Computed values

[PBEsol] otherwise H-terminated Si(001)-2×1, band of the antisymmetric As-H stretch of AsH2 bonded to Ge (one mode per cell) at the reacting site after the step AsH3(g) → AsH2* + H* (at the two atoms of one dimer (bare Ge and bare Ge)), simulation cell of 2.4 nm² (remark: not checked against measurements; the product may have lower forms): infrared intensity (per cell, field normal to the surface) = 3.0 km/mol
[PBEsol] α-cristobalite SiO₂(101) slab bearing 4.9 single silanols (≡Si-OH) per square nanometer of surface, band of the O-H stretch of weakly hydrogen-bonded OH bonded to Si (the higher in wavenumber of 2 such; 2 modes per cell) at the reacting site before the step O-HfCl3* + N2H4 → O-HfCl2(NHNH2)* + HCl (earlier: HfCl4 binds at O-H and loses Cl as HCl), simulation cell of 1.6 nm² (remark: not checked against measurements; rough, from few k-points): infrared intensity (per cell, summed over both in-plane directions) = 650 km/mol
[r²SCAN+rVV10] (0001) surface of β-Si₃N₄ bearing 6.0 NH₂ and 6.0 NH per square nanometer, band of the N-H stretch of weakly hydrogen-bonded NH bonded to two Si (one mode per cell) at the reacting site before the step N-H* + SiMe3Cl → N-SiMe2Cl* + CH4, simulation cell of 1.5 nm² (remark: not checked against measurements): infrared intensity (per cell, field normal to the surface) = 11 km/mol